DFT results

[r2SCAN+rVV10//rev-vdW-DF2] reaction RuCp2* + O* → Ru(cyclo[CCHCHCHCH])(Cp)* + OH* on Ru(0001) precovered with 10.1 O per nm², 1.59 nm² cell (remark: the same calculation in rev-vdW-DF2 missed its lab check on clean surfaces' barriers; includes a transfer of charge that depends on the cell, and is probably overstated): activation barrier from the separately adsorbed reactants = 1.10 eV
[optB88-vdW//rev-vdW-DF2] the reaction CH3C(CH3)N* + O* → CH3C(CH2)N* + OH* on Mo(110) (remark: the same calculation in rev-vdW-DF2 missed its lab check): activation barrier from the separately adsorbed reactants = 1.36 eV